Calculated properties

| formula | space group | method | doping-limit window width [eV] |
|---|---|---|---|
| K4P2Zn | R-3m, No. 166 | derived from HSE06, and from the study of doping limits (r²SCAN, against HSE06's band edges) | 1.68 |
| Ca3N2 | C2/m, No. 12 | derived from HSE06, and from the study of doping limits (r²SCAN, against HSE06's band edges) | 1.54 |
| ordered CdTe0.25Se0.75 | I-42m, No. 121 | derived from HSE06, and from the study of doping limits (r²SCAN, against HSE06's band edges) | 2.37 |
| hexagonal Ge2Sb2Te5 | - | derived from HSE06, and from the study of doping limits (r²SCAN+rVV10, against HSE06's band edges) | -0.02 |